First-principles data

According to DD-PBE0 on HSE06 geometries, interstitial Ta in β-Si3N4 (P63/m) (charge -2, spin 1/2, about C1 symmetry, nucleus: Ta with 5 N at 2.39 to 2.69 Å and 3 Si at 2.46 to 2.70 Å, part of the defect and with the most spin) (remark: a lower, rearranged state exists) has a net spin on the atom (in its Voronoi cell) of 0.782 electrons.
At the rev-vdW-DF2 on r2SCAN+rVV10 geometries level, the reaction Si-N + H2O → Si-OH + H-N of one molecule with one Si-N bond in a-SiCN:H with 39 at.% H (modeled as Si36N22C28H54) (lowest among the bonds of this kind examined) (remark: the same calculation in r2SCAN+rVV10 missed its lab check on reaction energies; the glass is a bond-switching model) shows a reaction energy (from the free gas and the empty glass, negative if favourable) of -1.43 eV.
According to r2SCAN meta-GGA, a Zn atom (bonded to 4 O; 2.46 Å from the defect) at interstitial H (charge -1; as a hydroxyl; nearest metals In at 2.3 Å, Zn at 2.4 Å, Zn at 2.5 Å, Zn at 2.5 Å and Zn at 2.6 Å) in amorphous In-Zn-O with In:Zn = 1:5 (remark: not checked against measurements; a learned potential made the glass; metals trap two of the electrons, and in HSE06 such forms are almost never as stable as charge +1; without the cell's charged background, about 0.2 eV higher per unit of positive charge; with the core hole its sign may differ) has an initial-state Zn 1s binding-energy shift (relative to its element's mean in the defect-free film) of 0.19 eV and an initial-state Zn 1s binding-energy shift (relative to the same atom without the defect) of 0.12 eV.
According to ωB97M(2) with measured sublimation enthalpies, the reaction 3 MoO2F2(g) + 2 CH3CH2I(g) → Mo(s) + 2 MoOF3(g) + 4 CO(g) + 5 H2(g) + 2 I(g) (remark: the same calculation in ωB97M-V missed its lab check) has a reaction enthalpy at 298 K of 9.02 eV.
According to optB86b-vdW, an α-In2Se3/α-In2Se3 bilayer (top layer fourfold side down, bottom layer fourfold side up) undergoing interlayer translation from AcBbA BcCaB to AcBbA CaAbC (P⊥ = 0.5 GPa, sites bottom → top, anions uppercase) (remark: not checked against measurements) has a 2D elastic constant C11 of one layer of 67.0 N/m and a 2D elastic constant C12 of one layer of 26.5 N/m.
According to transition-state theory on rev-vdW-DF2//r2SCAN+rVV10, the reaction Ru(EtCp)(NC4H4) → C11H12NRu* + H* (by C-H scission; Ru(EtCp)(NC4H4) = (ethylcyclopentadienyl)(pyrrolyl)ruthenium) on bare (0001) face of ruthenium (1.01 nm² slab cell, gas phase at 10 Pa) (remark: this method missed its lab check on sticking probabilities; crowded by its periodic images; with estimated vibrations) has a log10 of the reverse rate constant in s⁻¹ (250 °C) of 7.5 and a log10 of the reaction probability per collision (250 °C) of 0.0.
According to r2SCAN ΔSCF on r2SCAN+rVV10 geometries, a Mo atom (in C5MoO5; bonded to 5 C, and to 4 W of the surface) of the adsorbed product of the step Mo(CO)6 → Mo(CO)5* + CO* on adsorbate-free W (110) facet (adsorbate coverage of 0.88 per nm²) (remark: its lab check passed, but had no case like this; its calibration, in a metal, may not carry over; the product may have lower forms; less sure for a transition metal in a compound) has a core-level Mo 3d5/2 binding energy (from the Fermi level, calibrated to one measured line) of 227.62 eV.
According to HSE06 on r2SCAN geometries, an O atom (bonded to 3 In and 1 Zn; 2.76 Å from the defect) at interstitial H (charge -1; as H on metal; nearest metals Zn at 1.7 Å, In at 1.9 Å, Zn at 2.7 Å, In at 2.9 Å and Ga at 3.3 Å) in am-InGaZnO4 (remark: such values missed their lab check; a learned potential made the glass; usually not the lowest form at this charge; includes a lasting rearrangement of the glass) has a quadrupole coupling C_Q of ¹⁷O of 2.77 MHz.
According to rev-vdW-DF2, the band of the wag of CH2 bonded to C and N (mixed with the umbrella of CH3 bonded to C; 3 modes per cell) at the reacting site after the step N-H* + Hf(NEtMe)4 → N-Hf(NEtMe)3* + HNEtMe on α-cristobalite SiO2(101) at a coverage of 4.9 NH2 nm⁻² (simulation cell of 1.6 nm²) (remark: such values missed their lab check in r2SCAN+rVV10; one of several forms of this termination; the product may have lower forms) has a harmonic wavenumber (intensity-weighted mean) of 1326 cm-1.
According to ωB97X-D3(BJ), gaseous CCl2Br⁻ (singlet, anion of: bromodichloromethyl radical) has a Hirshfeld charge on the C atom of -0.24 e, a Hirshfeld charge on each Cl atom of -0.24 e and a Hirshfeld charge on the Br atom of -0.29 e.
At the HSE06-D3//r2SCAN+rVV10 level, ZrCp(NMe2)3 adsorbed on bare Cu2O(111) (0.81 intact molecules per nm²) (remark: not checked against measurements; partly dissociated, with a bond stretched by over 18%; distant slab atoms move, so it may depend on the cell's size; the surface is metastable, as it has a lower form) shows an adsorption energy (negative if bound) of -3.44 eV.
At the PBE0-D3(BJ)/SMD//B3LYP-D4 level, the cleavage of the Si–O bond of Si(OH)F2-OH by F⁻ in water (explicit solvation by 3 further H2O, 1 mol dm⁻³ etchant, by an associative mechanism) (remark: this method missed its lab check) shows a Gibbs energy of the reactant complex relative to the separated reactants (25 °C) of -1.0 kJ/mol, a Gibbs energy of the first transition state relative to the separated reactants (Si-F forms, 25 °C) of 20.7 kJ/mol, a Gibbs energy of the first intermediate relative to the separated reactants (adduct, 25 °C) of -9.4 kJ/mol, a Gibbs energy of the second transition state relative to the separated reactants (Si-O forms, 25 °C) of 32.7 kJ/mol, a Gibbs energy of the second intermediate relative to the separated reactants (adduct, 25 °C) of 30.7 kJ/mol and a Gibbs energy of the third transition state relative to the separated reactants (2 H transfers, 25 °C) of 54.0 kJ/mol.
According to r2SCAN meta-GGA, Si on Hf's site next to interstitial O in monoclinic HfO2 (P21/c) (charge -2, at a 3-fold site of O, C1 symmetry, atom: the defect's Si, with 4 O as neighbours) has an on-site force constant (stiffest axis, with all other atoms held) of 42.0 eV/Å², an on-site force constant (middle axis, with all other atoms held) of 40.1 eV/Å² and an on-site force constant (softest axis, with all other atoms held) of 29.1 eV/Å².
According to rev-vdW-DF2, a bilayer of H-WSTe (S-W-Te from the bottom) on WSe2 sliding from AbA BaB to AbA CbC stacking (stacking written from the bottom layer up, anion sites capitalized, lattice mismatch fully accommodated by strain) (remark: not checked against measurements; sensitive to the choice of valence shells) has an interlayer binding energy (in AbA BaB stacking) of 22.54 meV/Å², a sliding barrier (out of AbA BaB stacking) of 21.60 meV per unit cell, a sliding barrier per area (out of AbA BaB stacking) of 2.260 meV/Å², a sliding barrier (out of AbA CbC stacking) of 8.73 meV per unit cell and a peak interlayer shear stress (out of AbA BaB stacking) of 506 MPa.
According to HSE06 at r2SCAN's lattice, Si on the Hf site in HfSiO4 (I4_1/amd, No. 141) (q = -1, point group C1) has a mean distance from Si to 3 O neighbours (for the defect's Si) of 1.743 Å.
According to PBEsol ΔSCF on r2SCAN+rVV10 geometries, an I atom (bonded to 2 Zr of the surface) of reacted SiH2I2 (split into H2ISi (on O and Zr) and I (on Zr)) on bare monoclinic ZrO2(-111) (coverage 0.75 per nm²) (remark: not checked against measurements; other products may be lower) has a core-level I 3d5/2 binding-energy shift (relative to I bonded to Si in gaseous SiH2I2) of -2.57 eV.